Computed values

According to HISS, the (100) surface of Au4 In1 Sr1 Zn1 (space group I-4m2, #119) (7.1 Å thick) has a workfunction of 4.26 eV.
At the r²SCAN level, the (100) surface of CaNiSb2 (space group P4/nmm) (10.8 Å film) shows a workfunction of 4.20 eV.
At the HSE06 level, the (101) surface of TaCo4Al5 (space group P4/mmm) (5.6 Å film) (remark: doubtful) shows a workfunction of 3.85 eV.
According to r²SCAN+SOC, the (10-10) surface of Ag1 Bi2 Pt1 (space group P-3m1, #164) (11.5 Å thick) has a workfunction of 4.11 eV.
According to HSEsol, the (010) surface of VNiGe (space group Pnma) (3.6 Å film) has a workfunction of 4.62 eV.
At the r²SCAN level, the (111) surface of C1 Hf2 Rh6 (space group Fm-3m, #225) (9.2 Å thick) shows a workfunction of 5.16 eV.
According to PBEsol, a (0001)-oriented film of Cu1 Zn6 Zr2 (slab thickness of about 11 Å, indexed in the ordered cell, Zn atoms nearest the surface replaced with Hg) has a workfunction of 4.61 eV.
According to HSEsol, the (110) surface of Al1 Ru4 Ta2 Ti1 (space group P4/mmm, #123) (6.6 Å thick) has a workfunction of 4.84 eV.
At the r²SCAN level, the (110) surface of Co5 Nb1 Ti4 (space group P4/mmm, #123) (8.2 Å thick) (remark: doubtful) shows a workfunction of 4.18 eV.
According to PBEsol, the (100) surface of CaCo2Si2N (space group I4/mmm) (5.5 Å film) has a workfunction of 4.22 eV.
According to PBEsol, the (110) surface of MnCo3Al4 (space group P4/mmm) (8.0 Å film) has a workfunction of 4.88 eV.
At the MS1 level, the (110) surface of Hf2 O1 Zr1 (space group Pnna, #52) (9.4 Å thick) shows a workfunction of 3.28 eV.
At the HSE03 level, the (101) surface of Cu4 Ir1 Ni1 (space group P4/mmm, #123) (10.1 Å thick) shows a workfunction of 4.59 eV.
According to PBEsol, a (110) film of RhNiCuGa (about 8 Å thick) has a workfunction of 4.96 eV.
At the r²SCAN+rVV10 level, the (110) surface of Cr1 Rh1 (space group P4/mmm, #123) (7.4 Å thick) shows a workfunction of 4.56 eV.
At the r²SCAN+SOC level, the (110) surface of Ca1 La5 (space group P4/mmm, #123) (7.7 Å thick) shows a workfunction of 2.81 eV.
According to r²SCAN, the (11-20) surface of Al6 Ni3 Pt1 (space group P3m1, #156) (8.1 Å thick) has a workfunction of 4.77 eV.
According to r²SCAN+SOC, the (100) surface of P1 Ru1 Sr1 (space group P4/nmm, #129) (10.0 Å thick) has a workfunction of 3.32 eV.
At the PBEsol level, the (10-10) surface of In2 Rh2 Sn1 (space group P-3m1, #164) (7.7 Å thick) shows a workfunction of 4.51 eV.
According to PBEsol, the (100) surface of CuSnBiTe3 (space group P21/m) (9.0 Å film) has a workfunction of 4.35 eV.
At the r²SCAN level, a (010) film of W5Ag (about 14 Å thick ({100} on the underlying cubic axes), with Ta for the outermost W) shows a workfunction of 4.37 eV.
According to HSE06, the (110) surface of PdCuZnAl (space group F-43m) (10.6 Å film) has a workfunction of 4.77 eV.
According to r²SCAN, the (0001) surface of Ag1 Pt2 Te3 (space group P-3m1, #164) (10.3 Å thick) has a workfunction of 4.73 eV.
According to HSE12s, a (110)-oriented film of Nb1 Ti1 (~10 Å thick, outermost Nb replaced by Al) has a workfunction of 4.18 eV.